Simulation summary

Q: What does r²SCAN+rVV10 give for the reaction Al-O + H2 → Al-H + H-O of one molecule with one Al-O bond in amorphous Al3O3N (at one 1.76 Å bond picked as typical, with the attacked Al bonded to 2 O and 2 N, and the leaving O to 3 Al at angles of 93° and 137° to the bond, at the transition state) (remark: a learned potential made the glass; other bonds change too; the attacked bond doesn't fully break)?
A: The atoms-in-molecules (AIM) charge on the Al undergoing attack is 2.43 e, the partial charge (Bader) on the leaving O is -1.56 e, the Bader charge on the attacking H atom of the molecule is -0.70 e and the Bader charge on the transferred H atom is 0.56 e.

Task: estimate the r²SCAN+rVV10 result for the reaction Al-N + CH3OH → Al-OCH3 + H-N of one molecule with one Al-N bond in AlN (amorphous) (in the product state for one representative 1.87 Å Al–N bond, attacked Al initially coordinated by 4 N, leaving N by 3 Al at 110° and 114° to that bond) (remark: a learned potential made the glass; other bonds change too; the molecule splits at another bond first; the attacked bond doesn't fully break).
Answer: atoms-in-molecules (AIM) charge on the Al undergoing attack 2.44 e, partial charge (Bader) on the leaving N -2.04 e, partial charge (Bader) on the molecule's O -1.43 e and Bader charge on the transferred H atom 0.42 e

Q: What does r²SCAN+rVV10 give for the reaction Al-O + H2 → Al-H + H-O of one molecule with one Al-O bond in Zr2Al2O7 (amorphous) (at one 2.08 Å bond picked as typical, with the attacked Al bonded to 5 O, and the leaving O to 2 Al and 2 Zr at angles of 91°, 94° and 109° to the bond, at the transition state) (remark: a learned potential made the glass; other bonds change too; a higher saddle may lie on the way)?
A: The atoms-in-molecules (AIM) charge on the Al undergoing attack is 2.47 e, the partial charge (Bader) on the leaving O is -1.38 e, the Bader charge on the attacking H atom of the molecule is -0.38 e and the Bader charge on the transferred H atom is 0.30 e.

Task: estimate the r²SCAN+rVV10 result for the reaction Al-O + NH3 → Al-NH2 + H-O of one molecule with one Al-O bond in LaAlO3 (amorphous) (at the TS of a bond of 1.79 Å taken as typical, attacked Al having 4 O neighbours, leaving O having 2 Al and 1 La neighbours at 93° and 126° from the bond) (remark: a learned potential made the glass; other bonds change too; the attacked bond doesn't fully break).
Answer: atoms-in-molecules (AIM) charge on the Al undergoing attack 2.48 e, partial charge (Bader) on the leaving O -1.56 e, partial charge (Bader) on the molecule's N -1.62 e and Bader charge on the transferred H atom 0.55 e